Relaxed structures from a DFT study of these cases:
- an N vacancy with added 2 H near the interface of Al2SiO5 on GaN(0001)
- an N vacancy near the interface of Al2SiO5 on GaN(0001)

They can include metastable forms and reference structures, such as a clean host or a free molecule. Learned potentials proposed many of the starting structures, and made any amorphous part.

A periodic cell (Al30Ga75H6N74O76Si15, charge -4, net moment 1 μB), relaxed in r2SCAN:
276
Lattice="11.4785 0 0 -0.4415 11.47 0 0.5053 -0.5656 23.5528" pbc="T T T"
N 3.612 0.926 0.002
N 0.491 1.661 0.037
N 10.303 7.846 0.04
N 7.261 8.614 0.019
N 1.022 10.137 0.016
N 2.717 3.966 0.066
N 8.103 5.557 0.051
N 9.411 10.872 0.056
Ga 8.478 0.718 0.504
Ga 5.412 1.499 0.483
Ga 7.595 3.739 0.55
Ga 4.531 4.523 0.57
Ga 1.44 5.297 0.631
Ga 9.9 6.007 0.613
Ga 6.725 6.834 0.618
Ga 3.662 7.536 0.552
Ga 0.606 8.335 0.65
Ga 5.872 9.846 0.563
Ga 2.847 10.56 0.593
Ga 2.269 2.191 0.681
Ga 10.716 3 0.656
Ga 8.959 9.087 0.719
Ga -0.305 11.38 0.718
N 8.509 0.692 2.475
N 5.425 1.457 2.455
N 7.631 3.753 2.503
N 4.534 4.513 2.529
N 3.64 7.569 2.527
N 5.871 9.882 2.517
N 2.784 10.623 2.542
N 2.318 2.199 2.598
N 10.722 2.985 2.59
N 1.452 5.303 2.573
N 9.856 6.048 2.561
N 6.75 6.82 2.566
N 0.589 8.341 2.578
N 8.976 9.106 2.631
N -0.313 11.383 2.628
Ga 5.862 3.242 3.15
Ga 6.748 0.192 3.156
Ga 3.675 0.933 3.195
Ga 8.94 2.472 3.181
Ga 2.778 4.002 3.199
Ga 11.169 4.772 3.226
Ga 8.074 5.537 3.186
Ga 4.974 6.299 3.179
Ga 1.909 7.07 3.241
Ga 10.305 7.825 3.244
Ga 7.183 8.604 3.216
Ga 4.107 9.351 3.192
Ga 9.385 10.904 3.242
Ga 0.562 1.704 3.268
Ga 1.037 10.123 3.252
N 6.766 0.179 5.104
N 3.669 0.94 5.137
N 8.962 2.472 5.132
N 5.87 3.259 5.089
N 2.771 3.998 5.147
N 8.082 5.543 5.137
N 4.976 6.308 5.13
N 4.102 9.363 5.146
N 0.579 1.7 5.205
N 11.173 4.766 5.165
N 1.897 7.075 5.183
N 10.306 7.842 5.188
N 7.192 8.604 5.163
N 1.027 10.134 5.194
N 9.41 10.898 5.185
Ga 5.44 1.47 5.746
Ga 8.514 0.696 5.803
Ga 2.361 2.209 5.846
Ga 10.726 2.979 5.81
Ga 7.631 3.749 5.763
Ga 4.54 4.52 5.767
Ga 1.463 5.28 5.807
Ga 9.851 6.049 5.791
Ga 6.738 6.813 5.78
Ga 3.671 7.586 5.814
Ga 8.958 9.111 5.817
Ga 5.858 9.881 5.801
Ga 0.14 -0.08 5.872
Ga 0.594 8.363 5.858
Ga 2.797 10.645 5.86
N 5.479 1.501 7.636
N 8.538 0.694 7.748
N 7.647 3.764 7.706
N 4.525 4.529 7.707
N 1.452 5.293 7.749
N 9.86 6.057 7.731
N 6.728 6.817 7.728
N 11.613 -0.085 7.839
N 2.354 2.214 7.781
N 10.733 2.983 7.756
N 3.665 7.577 7.757
N 0.598 8.382 7.812
N 8.956 9.109 7.77
N 5.848 9.88 7.752
N 2.79 10.635 7.803
Ga 5.856 3.257 8.336
Ga 8.076 5.552 8.314
Ga 6.731 0.226 8.351
Ga 8.961 2.485 8.374
Ga 2.775 4 8.388
Ga 11.174 4.766 8.373
Ga 4.961 6.285 8.399
Ga 1.911 7.069 8.413
Ga 10.303 7.843 8.38
Ga 7.173 8.604 8.38
Ga 0.588 1.712 8.454
Ga 4.082 9.355 8.46
Ga 1.06 10.171 8.547
Ga 9.387 10.887 8.452
Ga 3.752 0.949 8.624
H 2.547 0.732 9.973
N 8.082 5.573 10.242
N 6.725 0.241 10.268
N 8.923 2.51 10.334
N 5.858 3.322 10.264
N 2.723 4.024 10.341
N 11.152 4.769 10.334
N 10.295 7.812 10.32
N 7.149 8.584 10.326
N 0.429 1.734 10.418
N 4.947 6.242 10.352
N 1.896 7.048 10.354
N 4.087 9.248 10.417
N 9.325 10.867 10.434
N 0.969 10.109 10.582
Ga 5.177 1.477 10.752
Ga 7.585 3.812 10.834
Ga 2.353 2.143 10.89
Ga 9.822 6.05 10.862
Ga 6.71 6.787 10.878
Ga 5.841 9.929 10.892
Ga 8.425 0.73 10.952
Ga 10.655 3.02 10.994
Ga 4.497 4.464 10.999
Ga 1.435 5.281 10.96
Ga 0.563 8.287 10.974
Ga 8.915 9.036 11.017
Ga 11.511 -0.049 11.071
Ga 3.663 7.475 11.128
Ga 2.825 10.407 11.355
H 3.719 0.435 11.591
H 9.037 8.667 12.504
O 5.958 10.348 12.63
O 5.493 1.834 12.739
O 7.595 3.845 12.695
O 9.776 5.716 12.729
O 6.815 6.406 12.675
O 8.355 1.088 12.839
O 2.148 2.196 12.798
O 0.923 8.1 12.815
O 11.003 3.166 12.937
O 4.16 4.134 12.877
O 1.169 5.429 12.878
O 3.586 6.943 12.895
O 11.073 0.364 12.956
O 3.279 9.772 13.106
Al 7.091 2.264 13.353
Al 0.571 1.808 13.518
Al 3.867 2.152 13.473
Al 11.115 4.841 13.481
Al 8.165 5.43 13.494
Al 2.133 6.649 13.774
Al 9.484 0.186 13.889
O 8.109 10.086 14.028
Si 6.413 10.063 14.102
Si 0.52 8.778 14.227
Al 6.287 7.006 14.269
O 3.517 0.695 14.394
Si 4.236 4.702 14.402
Si 2.86 10.595 14.394
O 1.238 10.201 14.507
O 8.066 7.014 14.639
O 5.925 8.625 14.64
O 10.466 8.765 14.557
O 5.513 5.546 14.842
Al 8.778 8.607 14.848
O 8.709 4.49 14.89
O 7.106 2.37 15.043
O 4.024 3.165 15.073
O 2.928 5.47 15.099
O 1.179 7.529 15.135
O 6.446 -0.316 15.193
O 0.759 1.748 15.206
O 11.177 5.246 15.272
O 9.726 0.708 15.495
O 3.509 10.229 15.92
Si 9.742 4.752 16.016
Al 0.087 6.744 16.444
O 8.599 9.218 16.427
Al 1.017 0.758 16.523
Si 6.64 2.415 16.526
Al 5.56 -0.37 16.658
Al 3.569 2.435 16.72
O 5.255 1.523 16.808
O 10.098 3.338 16.796
Al 2.787 5.064 16.936
O 0.732 10.543 16.936
Al 9.462 1.394 17.01
O 1.803 3.507 16.951
O 9.683 6.1 16.96
O 2.662 0.964 17.214
O 6.606 3.87 17.179
O 1.459 6.169 17.43
Al 2.622 10.635 17.433
O 7.723 1.566 17.484
O 11.15 8.108 17.468
Al 0.243 3.205 17.622
O 4.019 3.907 17.712
O 3.882 6.622 17.675
O 6.707 6.771 17.712
Si 8.117 9.696 17.834
O 6.503 10.122 17.765
O 11.308 1.365 17.857
Si 0.364 9.393 18.034
O 9.335 -0.288 18.241
Al 8.425 6.722 18.225
O 2.004 9.049 18.255
O 4.179 10.839 18.253
Si 5.317 6.9 18.504
Al 2.403 7.312 18.458
Al 5.574 4.084 18.559
O 8.42 8.432 18.82
O 11.313 4.097 19.055
Al 10.724 0.157 19.242
O 4.961 8.308 19.244
Al 5.425 10.071 19.221
O 11.186 10.176 19.245
O 9.183 2.521 19.286
O 8.825 5.284 19.256
Al 7.55 1.731 19.35
O 5.383 5.582 19.52
O 6.215 2.826 19.602
Si 9.775 4.05 19.592
O 7.064 0.101 19.947
O 2.068 6.937 20.06
O 10.692 0.904 20.888
O 5.364 10.015 21.065
O 10.147 3.753 21.215
O 1.754 -0.387 21.264
O 7.721 2.02 21.28
O 1.436 2.559 21.274
O 2.336 4.724 21.298
O 9.4 7.333 21.265
O 6.376 7.5 21.311
O 2.952 9.042 21.329
O 8.045 9.865 21.29
O 4.632 2.643 21.375
O 0.215 5.981 21.42
O 0.272 8.617 21.426
Si 6.269 2.949 21.493
O 6.733 4.491 21.458
Al 5.701 5.879 21.506
Si 2.47 6.346 21.497
O 4.087 6.678 21.468
Al 4.629 8.439 21.54
Si 6.764 10.817 21.458
Al 9.468 2.115 21.582
Al 0.468 4.222 21.576
Al 0.853 0.983 21.743
Al 7.944 8.156 21.681
Al 3.067 3.201 21.781
Si 10.881 7.301 21.839
Si 1.542 9.582 21.803
H 4.068 0.359 22.533
H 8.569 5.007 22.583
H 9.925 10.233 22.589
N 7.198 -0.327 23.216
N 2.332 6.526 23.337
N 9.493 1.932 23.44
N 6.341 2.7 23.375
N 11.713 4.164 23.496
N 5.501 5.724 23.502
N 4.653 8.732 23.477

A periodic cell (Al30Ga75H6N74O76Si15, charge -4, net moment 1 μB), relaxed in r2SCAN:
276
Lattice="11.4785 0 0 -0.4415 11.47 0 0.5053 -0.5656 23.5528" pbc="T T T"
N 3.575 0.928 0.008
N 0.453 1.667 0.042
N 7.224 8.609 0.027
N 0.986 10.14 0.021
N 2.684 3.972 0.068
N 8.062 5.557 0.063
N 10.271 7.852 0.05
N 9.366 10.875 0.058
Ga 8.44 0.731 0.502
Ga 5.373 1.498 0.494
Ga 3.626 7.539 0.547
Ga 10.67 3.009 0.642
Ga 7.558 3.734 0.551
Ga 4.497 4.525 0.579
Ga 1.407 5.306 0.629
Ga 9.861 6.009 0.616
Ga 6.683 6.832 0.627
Ga 5.837 9.843 0.57
Ga 2.81 10.56 0.594
Ga 2.231 2.196 0.679
Ga 0.575 8.337 0.655
Ga 8.919 9.089 0.723
Ga -0.348 11.381 0.709
N 8.452 0.692 2.476
N 5.378 1.451 2.463
N 7.578 3.745 2.508
N 4.5 4.507 2.534
N 3.601 7.566 2.524
N 5.829 9.885 2.525
N 2.74 10.619 2.541
N 2.272 2.198 2.593
N 10.666 2.988 2.574
N 1.407 5.304 2.564
N 9.807 6.044 2.561
N 6.706 6.818 2.574
N 0.545 8.337 2.577
N 8.928 9.104 2.632
N -0.366 11.376 2.614
Ga 6.693 0.195 3.186
Ga 3.627 0.929 3.199
Ga 0.502 1.702 3.238
Ga 8.89 2.47 3.187
Ga 5.813 3.227 3.176
Ga 2.737 4.007 3.186
Ga 11.125 4.769 3.22
Ga 8.026 5.528 3.193
Ga 4.931 6.293 3.187
Ga 1.868 7.067 3.238
Ga 10.256 7.821 3.241
Ga 7.136 8.601 3.225
Ga 4.063 9.347 3.196
Ga 0.986 10.121 3.244
Ga 9.331 10.904 3.239
N 6.689 0.19 5.138
N 3.602 0.934 5.132
N 8.901 2.464 5.132
N 5.809 3.224 5.121
N 2.73 4.01 5.116
N 8.027 5.526 5.139
N 4.932 6.296 5.132
N 4.054 9.356 5.142
N 0.499 1.692 5.157
N 11.124 4.758 5.152
N 1.853 7.067 5.168
N 10.247 7.829 5.176
N 7.137 8.601 5.167
N 0.964 10.125 5.175
N 9.341 10.894 5.174
Ga 8.451 0.691 5.822
Ga 5.342 1.452 5.832
Ga 2.275 2.224 5.782
Ga 10.67 2.971 5.807
Ga 7.571 3.732 5.785
Ga 4.492 4.507 5.785
Ga 1.417 5.272 5.801
Ga 9.799 6.034 5.79
Ga 6.691 6.805 5.788
Ga 3.625 7.576 5.815
Ga 0.541 8.345 5.838
Ga 8.907 9.106 5.818
Ga 5.804 9.878 5.825
Ga 11.556 -0.081 5.851
Ga 2.733 10.633 5.853
N 2.223 2.265 7.668
N 10.666 2.975 7.741
N 7.576 3.731 7.722
N 4.489 4.507 7.717
N 1.409 5.286 7.73
N 9.808 6.034 7.722
N 6.691 6.805 7.728
N 3.628 7.561 7.746
N 11.55 -0.088 7.797
N 8.462 0.685 7.759
N 5.312 1.456 7.754
N 0.544 8.342 7.77
N 8.914 9.102 7.761
N 5.801 9.878 7.768
N 2.72 10.608 7.774
Ga 8.028 5.525 8.324
Ga 6.655 0.228 8.412
Ga 0.539 1.712 8.439
Ga 8.914 2.471 8.394
Ga 5.79 3.218 8.401
Ga 2.724 3.985 8.393
Ga 11.138 4.75 8.366
Ga 4.924 6.27 8.407
Ga 1.873 7.051 8.403
Ga 10.256 7.822 8.371
Ga 7.133 8.596 8.387
Ga 4.03 9.343 8.47
Ga 0.984 10.131 8.488
Ga 9.341 10.884 8.457
Ga 3.498 0.967 8.638
H 4.234 0.076 10.249
N 8.072 5.55 10.247
N 6.712 0.261 10.32
N 8.945 2.495 10.343
N 5.855 3.264 10.321
N 2.741 4.034 10.325
N 11.153 4.746 10.318
N 4.958 6.221 10.348
N 1.884 7.02 10.335
N 10.281 7.79 10.301
N 7.149 8.578 10.323
N 0.517 1.705 10.379
N 4.099 9.167 10.409
N 0.951 10.07 10.45
N 9.336 10.863 10.433
Ga 9.825 6.027 10.85
Ga 2.608 2.045 10.858
Ga 7.594 3.784 10.861
Ga 6.708 6.782 10.879
Ga 0.566 8.28 10.928
Ga 5.82 9.917 10.897
Ga 11.572 -0.057 11.033
Ga 8.438 0.717 10.977
Ga 10.716 2.975 10.974
Ga 4.497 4.453 10.994
Ga 1.442 5.246 10.951
Ga 8.918 9.031 11.01
Ga 5.216 1.475 11.12
Ga 3.65 7.445 11.117
Ga 2.862 10.497 11.236
H 2.584 0.423 11.655
H 9.054 8.665 12.496
O 6.091 10.349 12.615
O 7.686 3.87 12.719
O 9.814 5.75 12.724
O 6.839 6.427 12.681
O 2.18 2.423 12.809
O 0.937 8.144 12.766
O 11.183 0.372 12.93
O 8.472 1.102 12.867
O 11.001 3.17 12.916
O 4.244 4.194 12.883
O 1.177 5.445 12.866
O 3.594 6.987 12.901
O 5.665 1.894 13.015
O 3.401 9.949 13.005
Al 3.904 2.228 13.426
Al 0.661 1.864 13.478
Al 7.284 2.309 13.475
Al 11.134 4.839 13.469
Al 8.211 5.477 13.489
Al 2.157 6.631 13.771
Al 9.613 0.173 13.88
O 8.193 10.102 14.045
Si 6.499 10.089 14.103
Si 0.57 8.8 14.188
Al 6.333 7.046 14.275
Si 2.918 10.679 14.323
O 3.489 0.788 14.38
Si 4.289 4.743 14.411
O 1.333 10.192 14.47
O 8.116 7.048 14.627
O 10.524 8.823 14.564
O 5.977 8.664 14.651
O 8.728 4.547 14.9
O 5.547 5.605 14.875
Al 8.842 8.628 14.856
O 4.089 3.215 15.081
O 2.954 5.483 15.095
O 1.201 7.532 15.095
O 6.538 -0.285 15.19
O 0.767 1.797 15.18
O 7.414 2.349 15.173
O 11.194 5.255 15.272
O 9.842 0.635 15.515
O 3.576 10.295 15.858
Si 9.763 4.773 16.027
Al 0.114 6.767 16.415
Al 1.041 0.815 16.496
O 8.621 9.174 16.454
Al 5.612 -0.37 16.626
Si 6.733 2.42 16.571
Al 3.651 2.43 16.673
O 5.336 1.533 16.775
O 10.089 3.355 16.826
Al 2.784 5.055 16.924
O 0.768 10.589 16.894
Al 9.49 1.387 16.97
O 1.777 3.539 16.974
O 9.709 6.115 16.979
O 2.701 0.999 17.183
O 6.639 3.877 17.211
O 1.474 6.191 17.41
O 11.183 8.144 17.428
Al 2.661 10.667 17.364
O 7.787 1.575 17.568
Al 11.713 3.233 17.66
O 4.03 3.897 17.701
O 3.896 6.623 17.671
O 6.715 6.781 17.724
O 6.531 10.119 17.77
O 11.314 1.39 17.869
Si 8.144 9.687 17.85
Si 0.409 9.428 17.982
Al 8.435 6.739 18.221
O 2.047 9.071 18.19
O 4.208 10.851 18.216
O 9.366 -0.311 18.255
Al 2.418 7.332 18.43
Si 5.32 6.904 18.504
Al 5.57 4.083 18.565
O 8.433 8.432 18.855
O 11.3 4.111 19.107
Al 10.755 0.155 19.231
O 4.957 8.312 19.246
Al 5.43 10.074 19.207
O 11.257 10.2 19.217
O 8.812 5.311 19.273
Al 7.539 1.729 19.395
O 9.163 2.55 19.441
O 5.376 5.585 19.526
O 6.192 2.818 19.618
Si 9.761 4.092 19.642
O 7.069 0.087 19.963
O 2.056 6.962 20.032
O 10.682 0.905 20.884
O 5.336 10.017 21.064
O 1.743 -0.368 21.285
O 7.663 1.995 21.325
O 1.409 2.571 21.288
O 10.13 3.817 21.268
O 2.315 4.732 21.29
O 9.379 7.307 21.287
O 6.345 7.495 21.322
O 2.917 9.044 21.337
O 8.02 9.852 21.322
O 4.596 2.627 21.386
O 0.259 6.025 21.445
O 0.226 8.646 21.435
Al 9.436 2.146 21.529
Si 6.23 2.94 21.509
O 6.691 4.483 21.475
Al 5.66 5.876 21.502
Si 2.414 6.361 21.48
O 4.045 6.682 21.47
Al 4.596 8.439 21.533
Si 6.738 10.805 21.472
Al 0.454 4.239 21.58
Al 0.824 0.993 21.748
Al 7.918 8.139 21.686
Al 3.039 3.21 21.783
Si 1.512 9.594 21.807
Si 10.862 7.318 21.853
H 4.034 0.36 22.54
H 8.528 5.006 22.596
H 9.87 10.235 22.592
N 7.161 -0.334 23.232
N 2.302 6.533 23.342
N 9.457 1.938 23.414
N 6.298 2.698 23.394
N 11.683 4.177 23.5
N 5.463 5.724 23.506
N 4.619 8.737 23.479

A periodic cell (Al30Ga75H6N74O76Si15, charge -3), relaxed in r2SCAN:
276
Lattice="11.4785 0 0 -0.4415 11.47 0 0.5053 -0.5656 23.5528" pbc="T T T"
N 3.614 0.928 0.003
N 0.494 1.663 0.036
N 8.105 5.56 0.049
N 10.306 7.848 0.039
N 7.263 8.618 0.02
N 1.024 10.139 0.016
N 2.719 3.966 0.064
N 9.414 10.874 0.056
Ga 8.483 0.719 0.503
Ga 5.413 1.502 0.482
Ga 7.596 3.744 0.545
Ga 4.532 4.525 0.567
Ga 1.44 5.296 0.626
Ga 9.904 6.009 0.607
Ga 6.726 6.836 0.616
Ga 3.665 7.539 0.552
Ga 0.609 8.337 0.649
Ga 5.872 9.844 0.562
Ga 2.848 10.561 0.592
Ga 2.271 2.193 0.68
Ga 10.719 3.002 0.653
Ga 8.963 9.087 0.716
Ga -0.3 11.381 0.717
N 8.512 0.692 2.47
N 5.429 1.458 2.455
N 7.633 3.756 2.498
N 4.535 4.515 2.527
N 3.643 7.573 2.529
N 5.873 9.884 2.516
N 2.789 10.627 2.542
N 2.321 2.201 2.598
N 10.726 2.987 2.588
N 1.455 5.305 2.57
N 9.86 6.051 2.557
N 6.753 6.821 2.564
N 0.595 8.345 2.579
N 8.979 9.107 2.628
N -0.307 11.384 2.63
Ga 5.865 3.246 3.143
Ga 6.752 0.192 3.152
Ga 3.677 0.935 3.194
Ga 8.942 2.474 3.171
Ga 2.779 4.004 3.196
Ga 11.173 4.776 3.22
Ga 8.079 5.54 3.18
Ga 4.976 6.302 3.175
Ga 1.912 7.071 3.241
Ga 10.31 7.827 3.239
Ga 7.186 8.604 3.21
Ga 4.107 9.355 3.195
Ga 9.39 10.903 3.235
Ga 0.565 1.706 3.265
Ga 1.045 10.125 3.257
N 6.773 0.179 5.099
N 3.675 0.948 5.141
N 8.961 2.474 5.122
N 5.874 3.266 5.083
N 2.772 3.999 5.148
N 8.088 5.547 5.132
N 4.977 6.311 5.13
N 0.58 1.703 5.206
N 11.177 4.771 5.161
N 1.901 7.076 5.186
N 10.313 7.846 5.185
N 7.195 8.604 5.158
N 4.099 9.373 5.157
N 1.044 10.14 5.206
N 9.416 10.896 5.177
Ga 5.452 1.475 5.726
Ga 8.525 0.697 5.789
Ga 2.361 2.212 5.841
Ga 10.723 2.986 5.795
Ga 7.635 3.755 5.753
Ga 4.54 4.523 5.761
Ga 1.465 5.283 5.806
Ga 9.855 6.054 5.786
Ga 6.741 6.813 5.773
Ga 3.673 7.591 5.814
Ga 8.961 9.11 5.81
Ga 5.862 9.878 5.795
Ga 0.142 -0.082 5.863
Ga 0.6 8.366 5.858
Ga 2.807 10.662 5.883
N 5.51 1.504 7.617
N 8.555 0.693 7.736
N 10.723 2.991 7.741
N 7.648 3.769 7.699
N 4.521 4.527 7.708
N 9.866 6.062 7.73
N 6.728 6.812 7.724
N 5.851 9.872 7.748
N 11.616 -0.094 7.835
N 2.349 2.206 7.794
N 1.457 5.29 7.756
N 3.668 7.587 7.763
N 0.611 8.391 7.818
N 8.958 9.104 7.765
N 2.812 10.689 7.863
Ga 6.76 0.209 8.319
Ga 5.864 3.266 8.322
Ga 8.082 5.555 8.307
Ga 0.552 1.708 8.417
Ga 8.954 2.486 8.363
Ga 2.774 3.998 8.384
Ga 11.172 4.768 8.369
Ga 4.963 6.286 8.394
Ga 1.916 7.07 8.411
Ga 10.311 7.847 8.38
Ga 7.177 8.594 8.373
Ga 9.391 10.876 8.446
Ga 4.089 9.358 8.474
Ga 3.807 1.016 8.587
Ga 1.069 10.177 8.551
N 6.765 0.194 10.24
H 2.595 0.905 10.159
N 8.082 5.561 10.238
N 8.886 2.505 10.325
N 5.831 3.285 10.26
N 11.152 4.761 10.333
N 10.311 7.814 10.324
N 7.153 8.559 10.321
N 0.311 1.721 10.384
N 2.718 3.972 10.361
N 4.944 6.22 10.351
N 1.905 7.034 10.355
N 4.091 9.248 10.436
N 9.322 10.844 10.432
N 1.011 10.139 10.598
Ga 5.273 1.393 10.688
Ga 7.56 3.808 10.829
Ga 2.111 2.209 10.862
Ga 9.823 6.05 10.863
Ga 6.71 6.77 10.878
Ga 5.861 9.896 10.899
Ga 8.44 0.716 10.95
Ga 10.592 3.036 11
Ga 4.498 4.451 11.015
Ga 1.43 5.278 10.969
Ga 0.582 8.296 10.972
Ga 8.914 9.017 11.021
Ga 11.492 -0.073 11.08
Ga 3.669 7.46 11.131
Ga 2.847 10.369 11.435
H 3.856 0.363 11.569
H 9.008 8.641 12.508
O 5.955 10.372 12.625
O 5.446 1.827 12.67
O 2.177 2.122 12.733
O 7.569 3.834 12.688
O 9.77 5.69 12.725
O 6.811 6.392 12.674
O 8.336 1.087 12.832
O 0.935 8.106 12.812
O 11.034 3.155 12.926
O 4.139 4.109 12.885
O 1.169 5.423 12.881
O 3.587 6.922 12.894
O 11.063 0.359 12.953
O 3.301 9.745 13.16
Al 7.053 2.251 13.328
Al 0.582 1.782 13.511
Al 3.866 2.141 13.504
Al 11.115 4.832 13.488
Al 8.159 5.414 13.497
Al 2.132 6.649 13.78
Al 9.469 0.192 13.894
O 8.101 10.092 14.027
Si 6.404 10.066 14.1
Si 0.515 8.777 14.226
Al 6.285 6.998 14.268
O 3.517 0.684 14.405
Si 4.225 4.697 14.409
Si 2.857 10.585 14.433
O 10.457 8.765 14.537
O 1.234 10.199 14.509
O 8.064 7.005 14.638
O 5.922 8.62 14.619
O 5.509 5.535 14.835
Al 8.77 8.605 14.844
O 8.712 4.468 14.887
O 7.029 2.373 15.014
O 4.007 3.158 15.081
O 2.922 5.469 15.105
O 1.17 7.527 15.133
O 6.426 -0.322 15.194
O 0.809 1.738 15.187
O 11.173 5.246 15.272
O 9.728 0.743 15.487
Si 9.739 4.751 16.018
O 3.501 10.227 15.951
Al 0.08 6.746 16.448
O 8.593 9.229 16.419
Al 1.021 0.769 16.532
Si 6.624 2.418 16.518
Al 5.559 -0.367 16.675
Al 3.562 2.441 16.746
O 5.245 1.525 16.82
O 10.105 3.346 16.806
O 0.73 10.552 16.942
Al 9.463 1.407 17.014
O 1.8 3.51 16.966
Al 2.783 5.072 16.95
O 9.676 6.103 16.955
O 2.659 0.971 17.239
O 6.602 3.875 17.169
O 1.452 6.174 17.436
O 7.718 1.573 17.466
O 11.142 8.117 17.459
Al 2.618 10.643 17.464
Al 0.243 3.216 17.648
O 4.02 3.917 17.718
O 3.875 6.63 17.684
O 6.7 6.777 17.71
Si 8.114 9.704 17.829
O 6.498 10.13 17.766
O 11.309 1.374 17.858
Si 0.355 9.4 18.035
O 9.331 -0.277 18.235
Al 8.419 6.727 18.224
O 1.993 9.055 18.269
O 4.178 10.847 18.274
Si 5.314 6.907 18.509
Al 2.395 7.319 18.467
Al 5.581 4.093 18.558
O 8.415 8.44 18.815
O 11.312 4.103 19.08
Al 10.717 0.161 19.244
Al 5.428 10.076 19.231
O 11.173 10.179 19.246
Al 7.548 1.731 19.343
O 9.18 2.523 19.276
O 8.818 5.287 19.254
O 4.962 8.313 19.254
O 5.386 5.588 19.523
O 6.218 2.831 19.6
Si 9.765 4.053 19.599
O 7.07 0.102 19.951
O 2.066 6.941 20.069
O 10.688 0.908 20.89
O 5.369 10.02 21.076
O 10.133 3.753 21.22
O 1.752 -0.385 21.262
O 7.72 2.018 21.279
O 1.437 2.56 21.271
O 2.337 4.725 21.298
O 9.4 7.337 21.264
O 6.379 7.504 21.314
O 2.956 9.048 21.331
O 8.053 9.871 21.296
O 4.634 2.642 21.375
O 0.209 5.979 21.419
O 0.274 8.618 21.426
Si 6.271 2.951 21.49
O 6.734 4.492 21.46
Al 5.705 5.882 21.505
Si 2.475 6.346 21.501
O 4.09 6.68 21.472
Al 4.631 8.441 21.538
Si 6.769 10.819 21.463
Al 9.464 2.116 21.587
Al 0.465 4.222 21.564
Al 0.853 0.984 21.74
Al 7.947 8.16 21.681
Al 3.067 3.202 21.778
Si 10.882 7.303 21.836
Si 1.544 9.583 21.801
H 4.069 0.359 22.535
H 8.573 5.01 22.581
H 9.929 10.233 22.59
N 7.203 -0.326 23.222
N 2.334 6.526 23.34
N 9.494 1.932 23.443
N 6.343 2.701 23.375
N 11.714 4.163 23.491
N 5.503 5.726 23.503
N 4.654 8.735 23.479
